{"formula": "Ga2Y3SiGe", "sg": "Cm, No. 8", "xc": "r2SCAN", "mean Si-site bond distance (CN = 9) [Å]": 2.965}